{"formula": "silicon (100)-(2×1) surface with one OH group and one hydrogen atom per dimer and the groups lined up on one side of the row", "case": "band of the Si-O stretch of O bonded to Hf and Si (mixed with the symmetric Hf-O stretch of O bonded to Hf and Si; the higher in wavenumber of 2 such; one mode per cell) at the reacting site after the step O-H* + O-HfCl3* → (O)2HfCl2* + HCl (earlier: HfCl4 binds at O-H and loses Cl as HCl), cell area 1.2 nm²", "xc": "DFT (PBEsol)", "remark": "not checked against measurements; the product may have lower forms; rough, from few k-points", "IR band intensity per simulation cell (sum over both field directions parallel to the surface) [km/mol]": 240}
{"formula": "surface reaction CHCHCCH(O)CH2CH2CC* + O* ⟶ CHCHCCH(O)CH2CHCC* + OH* on the Rh(100) slab", "xc": "optB88-vdW//rev-vdW-DF2", "remark": "the same calculation in rev-vdW-DF2 missed its lab check", "activation barrier from reactants adsorbed at infinite separation [eV]": 1.24}
{"formula": "cubic Y2O3", "sg": "Ia-3", "case": "Si on Y's site next to Si on Y's site, charge +1, spin 1/2, on the Y site with 6 O at a mean 2.28 Å and the Y site with 6 O at a mean 2.28 Å, about C1 symmetry, nucleus: O with 4 Y at 2.20 to 2.33 Å, 3.99 Å from the atom with the most spin", "xc": "PBEsol on HSE06 geometries", "remark": "this charge is never the stable one", "isotropic hyperfine parameter a for ¹⁷O [MHz]": -12.2, "axial component of the ¹⁷O hyperfine tensor, (A∥ − A_iso)/2 [MHz]": -1.95, "¹⁷O quadrupole coupling constant [MHz]": -0.67, "local spin population from Voronoi analysis [electrons]": 0.049}
{"formula": "O interstitial in amorphous In-Ga-Zn-O (In:Ga:Zn = 1:2:1)", "case": "at a site where it rests at charge 0 as a peroxide ion, with O bonded to Ga at 1.87 Å, Zn at 2.22 Å, and O bonded to Zn at 1.96 Å, In at 2.15 Å, Fermi level at the conduction band minimum, against ½O2", "xc": "DD-PBE0", "remark": "a learned potential made the glass; not checked against measurements, and a related check on crystals missed; one site in one model; includes a lasting rearrangement of the glass", "energy of formation for charge state -2 [eV]": -2.07}
{"formula": "Mg_5/hydroxylated α-Al2O3(0001) with 15.3 μ-OH per nm²", "case": "lowest-energy isomer identified, without surface reaction", "xc": "DFT (PBEsol)", "remark": "the same calculation in r2SCAN+rVV10 missed its lab check; may include a change of the surface itself", "energy to remove one atom from the cluster as an isolated adatom [eV]": 0.49}
{"formula": "pristine GaN(10-10)", "case": "ordered monolayer of the sulfonic acid C6H6O3S (R-SO3H → RSO3* + H*, R = phenyl, H* on a surface anion), surface density 4.06 molecules per nm², 2 in each cell", "xc": "rev-vdW-DF2", "remark": "this kind of calculation missed its lab check", "d_SAM (top uncoated-surface atom to top adsorbate atom, excl. H) [Å]": 6.8}
{"formula": "hydroxylated α-cristobalite SiO2(101) (single silanols, 4.9 OH/nm²)", "case": "C atom (in C9H17N2O3Zr; bonded to H, O and 2 C; one of 2 alike) of the adsorbed product of the step O-Zr(C5H5)(NMe2)2* + O3 → O-Zr(NMe2)2(C5H5O3)* (earlier: ZrCp(NMe2)3 binds at O-H and loses NMe2 as HNMe2), adsorbate coverage of 0.61 per nm²", "xc": "r2SCAN ΔSCF on r2SCAN+rVV10 geometries", "remark": "its lab check passed, but had no case like this; the product may have lower forms", "binding energy E_b of the carbon 1s level with respect to the vacuum level of the surface without adsorbates (calibrated to one measured line) [eV]": 292.40}
{"formula": "amorphous ternary oxide containing indium and zinc in a mole ratio of 1 to 2", "case": "O atom (bonded to 1 In and 3 Zn; 2.99 Å from the defect) at interstitial H (charge -1; as H on metal; nearest metals Zn at 1.6 Å, In at 1.8 Å, Zn at 2.3 Å, Zn at 3.3 Å and In at 3.4 Å)", "xc": "LAK on r2SCAN geometries", "remark": "such values missed their lab check; a learned potential made the glass; usually not the lowest form at this charge", "oxygen-17 quadrupolar coupling C_Q [MHz]": 2.79}
{"formula": "amorphous ternary oxide containing indium and zinc in a mole ratio of 1 to 1", "case": "O atom (bonded to 4 In; 3.22 Å from the defect) at an O vacancy with one H 3.4 Å away (charge -1; as H on metal; the missing O was bonded to 3 In and 1 Zn; the metals nearest to the vacant site are Zn at 1.6 Å, In at 1.9 Å, In at 1.9 Å, In at 2.8 Å and In at 3.4 Å)", "xc": "r2SCAN meta-GGA", "remark": "not checked against measurements; a learned potential made the glass; it may ionize in a larger cell; metals trap two of the electrons, and in HSE06 such forms are almost never as stable as charge +1; without the cell's charged background, about 0.2 eV higher per unit of positive charge; with the core hole its sign may differ", "initial-state contribution to the O 1s binding energy shift from the average over O atoms in the defect-free film [eV]": 0.41, "initial-state O 1s core-level binding energy shift relative to the same atom in the defect-free structure [eV]": 0.03}
{"formula": "clean aluminum (111) surface", "case": "ordered monolayer of the thiol C11H24OS (R-SH → RS* + ½ H2, R = 11-hydroxyundecyl), surface density 4.15 molecules per nm², 2 in each cell", "xc": "optB88-vdW on rev-vdW-DF2 geometries", "remark": "not checked against measurements; a thicker slab binds a little more weakly", "reaction energy per molecule relative to the uncoated surface and gas-phase molecules (negative = favorable) [eV]": -2.57}
{"formula": "a-Ga2O3", "case": "Ga atom (bonded to 6 O at 1.95 to 2.13 Å), quenched sample no. 5, free of defects", "xc": "LAK on r2SCAN geometries", "remark": "such values missed their lab check; a learned potential made the glass; the sign means little, as η is near 1", "nuclear quadrupole coupling constant C_Q of ⁷¹Ga [MHz]": -3.9}
{"formula": "gaseous WCl5(C2H4)", "case": "name: pentachloro(ethylene)tungsten", "xc": "G0W0@ωB97X-D3(BJ)//ωB97X-D3(BJ)", "remark": "not checked against measurements", "negative of the energy of occupied level 7 relative to vacuum, counted from the highest, degenerate levels grouped [eV]": 13.2, "negative of the energy of occupied level 8 relative to vacuum, counted from the highest, degenerate levels grouped [eV]": 13.2, "negative of the energy of occupied level 9 relative to vacuum, counted from the highest, degenerate levels grouped [eV]": 13.6, "negative of the energy of occupied level 10 relative to vacuum, counted from the highest, degenerate levels grouped [eV]": 13.8, "negative of the energy of occupied level 11 relative to vacuum, counted from the highest, degenerate levels grouped [eV]": 14.0, "negative of the energy of occupied level 12 relative to vacuum, counted from the highest, degenerate levels grouped [eV]": 14.3}
{"formula": "the third transition state in the aqueous cleavage of the Si-Ge bond of Si(OH)2-Ge on an edge of a ten-atom cage cut from silicon and capped with H, as on a (100) face, with Si elsewhere (a cluster model of SiGe) by water", "case": "3 further explicit waters, in pure water, associative path; at this point: 2 H transfers", "xc": "B3LYP-D4/C-PCM", "length of the Si–Ge bond to the leaving group [Å]": 4.267, "magnitude of the imaginary frequency ν‡ [cm⁻¹]": 484}
{"formula": "HfB2 (hafnium diboride)", "sg": "P6/mmm", "case": "AlB2 prototype, fully relaxed shear in the (0001)[2-1-10] slip system", "xc": "r2SCAN meta-GGA", "Hf-B bond length (most elongated bond of this type) under a shear strain of 17.5% [Å]": 2.759, "Hf-B bond length (most elongated bond of this type) under a shear strain of 21% [Å]": 2.819, "Hf-B bond length (most elongated bond of this type) under a shear strain of 24.5% [Å]": 2.880, "Hf-B bond length (most elongated bond of this type) under a shear strain of 28% [Å]": 2.943, "Hf-B bond length (most elongated bond of this type) under a shear strain of 31.5% [Å]": 3.008, "Hf-B bond length (most elongated bond of this type) under a shear strain of 35% [Å]": 3.072}
{"formula": "4H-silicon carbide", "case": "pair made of a vanadium atom occupying a Si lattice site and a C vacancy, on the C h site and the Si h site, net spin polarization 2 μB in the +1 charge state and 1 μB in the 0 charge state", "xc": "HSE06 hybrid DFT", "remark": "the spin is unsure; the carrier changes its orbital on the way; from an extrapolated curve; such barriers missed their lab check, and real ones can be far lower", "classical electron capture barrier at charge +1 from the configuration coordinate diagram [eV]": 0.63}
{"formula": "supported Pt_6 cluster on θ-TaN(0001) terminated by a complete NH layer at the next N positions", "case": "not reacted with the substrate", "xc": "RPBE", "remark": "the same calculation in r2SCAN+rVV10 missed its lab check; a lower flat form between the capping groups may have been missed; another search's cluster is lower in this method; a larger cell may hold a lower, longer shape; rests on an intact structure that is metastable against reacting with the surface; an idealized termination", "total energy difference, heaped or upright configuration minus flat-lying configuration [eV]": 1.06}
{"formula": "GaP (gallium phosphide)", "sg": "F-43m", "case": "zinc interstitial at the P-core 30-degree Shockley partial, Burgers vector 1/6⟨112⟩, line along ⟨110⟩, glide plane (111), core structure: glide set, with its core atoms paired along the line, one defect per 15.4 Å of line", "xc": "HSE06 on r2SCAN geometries", "remark": "not checked against measurements", "lowest-formation-energy charge state in the dislocation core, E_F at midgap [e]": 0.00, "thermodynamically stable defect charge state in bulk, midgap Fermi level [e]": 2, "+2/0 charge-state transition energy in the bulk crystal, away from the dislocation, referenced to the bulk valence band edge [eV]": 1.26}
{"formula": "hydroxylated monoclinic ZrO2(-111) surface bearing 2.3 terminal OH, 2.3 bridging OH and 2.3 H2O per nm²", "case": "reaction O-H* + WF6 → O-WF5* + HF (first ligand exchange), 1.33 nm² supercell", "xc": "r2SCAN+rVV10", "remark": "this method missed its lab check on barriers; a higher saddle may lie on the way; the saddle covers only a later part of the step; the saddle covers only part of the step", "ΔE‡_rev (adsorbed products → TS) [eV]": 0.69}
{"formula": "a shorted capacitor of tetragonal (P4mm) KNbO3 (001) between Fe(001) electrodes", "case": "17 cation planes thick, ending in NbO2, bcc Fe strained to fit the film, abrupt single-domain model, planes counted from the interface that the polarization points away from", "xc": "r2SCAN+rVV10", "remark": "not checked against measurements", "out-of-plane polar off-centering of cations relative to anions in cation plane 1 [Å]": 0.07, "out-of-plane polar off-centering of cations relative to anions in cation plane 2 [Å]": 0.08, "out-of-plane polar off-centering of cations relative to anions in cation plane 3 [Å]": 0.09, "out-of-plane polar off-centering of cations relative to anions in cation plane 4 [Å]": 0.06, "out-of-plane polar off-centering of cations relative to anions in cation plane 5 [Å]": 0.09, "out-of-plane polar off-centering of cations relative to anions in cation plane 6 [Å]": 0.05}
{"formula": "amorphous In-Zn oxide (In:Zn = 1:5)", "case": "Zn atom (bonded to 5 O; 3.55 Å from the defect) at interstitial H (charge -1; as a hydroxyl; nearest metals Zn at 2.4 Å, Zn at 2.4 Å, In at 2.6 Å, Zn at 2.7 Å and In at 2.9 Å)", "xc": "LAK on r2SCAN geometries", "remark": "such values missed their lab check; a learned potential made the glass; it may ionize in a larger cell; metals trap two of the electrons, and in HSE06 such forms are almost never as stable as charge +1", "C_Q (e²qQ/h) of ⁶⁷Zn [MHz]": -16.5}
{"formula": "oxygen interstitial (O_i) in the vicinity of the monolayer WS2/a-HfO2 interface", "case": "0.3 Å into the monolayer WS2 from interface 1, bonded to 3 Hf at charge +1, bonded to 3 Hf at charge -2", "xc": "HISS", "remark": "one site in one model; includes a wider rearrangement of the stack; the defect moves or rebonds away from this site; not converged with the cell's size; its depth differs with its charge; the same calculation in HSE06 missed its lab check", "effective electron correlation energy, U_eff, of the defect in charge state 0 [eV]": 3.55, "effective electron correlation energy, U_eff, of the defect in charge state -1 [eV]": -2.37}
{"formula": "rearranged form of amorphous Si3N4 with F and NH", "case": "one impact of a neutral 50 eV Ar atom, incident at 30° from the normal, on a line that passes 0.63 Å from N 1.0 Å below the top and 1.27 Å from H 0.8 Å below the top, slab at 0 K, depths below the host's highest atom, negative above it", "xc": "r2SCAN molecular dynamics", "remark": "one trajectory, not a mean; a learned potential made the glass", "projectile d_NN (t = 24.2 fs) [Å]": 1.56, "projectile d_NN (t = 28 fs) [Å]": 1.77, "projectile d_NN (t = 51.1 fs) [Å]": 2.44, "projectile d_NN (t = 89.9 fs) [Å]": 2.46, "projectile d_NN (t = 110.1 fs) [Å]": 2.59, "projectile d_NN (t = 146.5 fs) [Å]": 3.29}
{"formula": "NiAl (nickel monoaluminide)", "sg": "Pm-3m", "case": "stretched along [210], otherwise unconstrained", "xc": "r2SCAN meta-GGA", "lowest phonon frequency at 22.5% tensile strain (small-supercell wavevectors, translational modes excluded, negative if imaginary) [THz]": 3.14, "lowest phonon frequency at 27.5% tensile strain (small-supercell wavevectors, translational modes excluded, negative if imaginary) [THz]": 1.30}
{"formula": "amorphous HfO2 on monolayer WSe2", "case": "O atom (bonded to 4 Hf at 2.07 to 2.44 Å; 5.1 Å from the defect's centre; 3.0 Å into the amorphous HfO2 from the interface) at an O vacancy (charge 0; 6.4 Å into the amorphous HfO2 from the interface) in a stack", "xc": "r2SCAN ΔSCF on HSE06+D3(BJ) geometries", "remark": "atoms' shifts narrowly missed their lab check; one small model of the interface", "O 1s core-electron binding energy shift (ΔCEBE), zeroed at the interior average of the amorphous HfO2 film without the defect [eV]": -0.19}
{"formula": "the gas-phase protolysis SnCl4 + CH3CH(CH3)OH → Sn(CH3CH(CH3)O)Cl3 + HCl", "xc": "ωB97X-D3(BJ)", "d(Sn-Cl) for the reacting bond of reactant 1 [Å]": 2.28, "Sn–Cl Mayer bond order in the first reactant (reacting bond)": 1.04, "atomic charge of Sn in the first reactant from Hirshfeld population analysis [e]": 0.56, "R_H–O (reacting bond in reactant 2) [Å]": 0.96, "BO_Mayer(H–O) of the reacting bond in reactant 2": 0.98}
{"formula": "single C atom inserted into amorphous W4N", "case": "single cell, most stable site, W neighbors at 2.05, 2.06, 2.15, 2.17, 2.31, 2.36 Å, ZPE not included", "xc": "r2SCAN meta-GGA", "remark": "not checked against measurements; the glass itself settled at a site, which makes this unsure; a cell of the glass isn't fully settled; a most stable site has a host atom moved to another place, and a lower one may have been missed; a learned potential made the glass", "E_sol per atom at the most stable site, diamond reference [eV]": -0.69}
{"formula": "a Ga vacancy near the interface of SiO2 on the polar faces of Al0.25Ga0.75N", "case": "3.2 Å into the Al0.25Ga0.75N from interface 1, the metal face, (0001), of Al0.25Ga0.75N against SiO2, at a site bonded to 4 N", "xc": "TASK", "remark": "one site in one model; the same calculation in HSE06 missed its lab check", "effective electron correlation energy, U_eff, of the defect in charge state -1 [eV]": 0.56}
{"formula": "amorphous ternary oxide containing indium and gallium in a mole ratio of 1 to 5", "case": "Ga atom (bonded to 5 O; 3.82 Å from the defect) at interstitial H (charge +1; as a hydroxyl; nearest metals Ga at 2.3 Å, Ga at 2.5 Å, In at 2.5 Å, Ga at 2.6 Å and Ga at 3.0 Å)", "xc": "HSE06 on r2SCAN geometries", "remark": "such values missed their lab check; a learned potential made the glass", "nuclear quadrupole coupling constant C_Q of ⁷¹Ga [MHz]": -12.3}
{"formula": "aqueous Si-O bond scission in Si(CH3)(OH)2-OSi(OH)3 (low-k OSG cluster model) by 2 HF", "case": "reactants plus 3 explicit H2O, preformed etchant complex conc. 1 M, associative mechanism", "xc": "r2SCAN-D4/SMD//B3LYP-D4", "remark": "this method missed its lab check; the change with temperature is unreliable", "log₁₀(k_TST/s⁻¹) per bond (80 °C, [preassociated etchant] = 1 M)": 1.9}
{"formula": "InGaZnO4 (R3m) containing 1.4×10²¹ cm⁻³ of Sc_Zn defects (11.1% of Zn sites)", "case": "Ga and Zn on separate crystal planes, periodically arranged neutral dopants, cell fixed to the undoped r2SCAN one, spin-orbit interaction omitted", "xc": "TASK on r2SCAN geometries", "remark": "not checked against measurements", "center of the conduction-band Sc d level relative to the valence band edge [eV]": 5.97, "lower edge of the Sc d level in the conduction band relative to the VBM [eV]": 5.78, "Sc d-level top in the CB (relative to VBM) [eV]": 6.14, "filling factor of the Sc d level inside the conduction band (CB) [%]": 0.0, "projection of the conduction-band Sc d level onto the Sc atom [%]": 69}
{"formula": "monoclinic P21/c HfO2 with 6.25% cation-site Sc doping and 1.56% of O sites vacant for charge compensation", "case": "lattice-matched to the polar phase's (111) plane under 0% biaxial strain, own minimum-energy orientation, cation disorder from a single Hf30Sc2O63 SQS", "xc": "DFT (PBEsol)", "remark": "not checked against measurements; the monoclinic phase is strongly distorted", "ΔE vs. polar Pca21 film [meV per formula unit]": 32.8}
{"formula": "unsupported (001) nanosheet comprising 6 cationic layers of orthorhombic Pca21-ZrO2", "case": "c-axis polarization, (1×2) surface cell, passivated with 2 OH⁻ at the positive polar face and 2 H⁺ at the negative polar face, 1 Al on Zr sites plus 1 F on O sites in a 53 Å² cell, dopants in the top cation layer at the positive polar face", "xc": "LDA on r2SCAN+rVV10 geometries", "remark": "not checked against measurements; sensitive to the arrangement of H", "change in vacuum-level offset upon doping (positive-polarization face minus negative-polarization face) [eV]": -0.08}